{"formula": "MgCd2Se3", "sg": "Imm2", "xc": "r2SCAN", "high-frequency relative permittivity": 5.54, "minimum optical phonon frequency at q = 0 [cm-1]": 44, "maximum phonon frequency ω_max [cm-1]": 305}